## Rh2TaTi (space group P4/mmm)
DFT-r2SCAN results
per-atom electron population of the occupied Ti(3d) states: 2.8
centroid of the occupied Ti 3d PDOS (E_F = 0): -2.11 eV
per-atom electron population of the occupied Ta(5d) states: 3.8
centroid of the occupied Ta 5d PDOS (E_F = 0): -2.92 eV
per-atom electron population of the occupied Rh(4d) states: 8.2
centroid of the occupied Rh 4d PDOS (E_F = 0): -3.30 eV

## RbPuF6 (space group R-3)
DFT-HSE06 results
computed E_gap: 3.78 eV